DFT results

Calculations on the third transition state in the aqueous oxidation of the Ga-P bond of Ga(OH)2(H2O)-PH2 (a cluster model of GaP) by H2O2 with H3O⁺ (3 further explicit waters, etchant at 1 mol/L, its parts already together, multistep oxidation; at this point: P-O forms, Ga-P breaks, O-O breaks and H transfer) with ωB97M-V/SMD//B3LYP-D4 (remark: probably too high, as this functional overestimates saddles with a long O-O bond) yield a Ga-P Wiberg bond order (bond to the leaving group) of 0.23, an intrinsic atomic orbital charge on the central Ga of 1.34 e and an intrinsic atomic orbital charge on the leaving P of 0.40 e.